Simulation summary

We ran DFT (r2SCAN) on Ba2PdGa (P21/m) and found that its V/N is 33 Å³ per atom.